DFT results

Q: What does r²SCAN give for Ti8Cd2CuAg (Pmm2, no. 25) (remark: doubtful: the cell and its end members may not have kept one structure)?
A: The mixing energy relative to Ti4CdAg and Ti4CdCu in the Pmmn structure is 5.130 meV/atom.